Computed values

compound  system  theory  remark  quadrupole coupling C_Q of ¹⁷O [MHz]  field-gradient asymmetry η
non-crystalline InGaZnO4 formed by cooling at 3 kelvin per picosecond  O atom (bonded to 3 In and 1 Zn; 2.73 Å from the defect) at an O vacancy holding one H (charge -1; as H on metal; the missing O was bonded to 1 In, 1 Ga and 1 Zn; nearest metals In at 1.7 Å, Ga at 1.8 Å, Zn at 2.1 Å, Zn at 2.8 Å and Ga at 3.1 Å)  r²SCAN  such values missed their lab check; a learned potential made the glass; metals trap two of the electrons, and in HSE06 such forms are almost never as stable as charge +1  1.94  0.55